Computed values

1. Ru7Mo6 (space group R-3m), same cell size and shape as Mo6Co7: r²SCAN average DOS within approximately ±0.4 eV of the Fermi level 0.878 states/eV per atom